First-principles data

Compound, Symmetry, Theory, Lowest ω_opt(Γ) (< 0 if imaginary) [cm^-1]
cubic CsRbW4S12, "F-43m, cubic", PET-OMAD-S (machine-learned potential), -157.8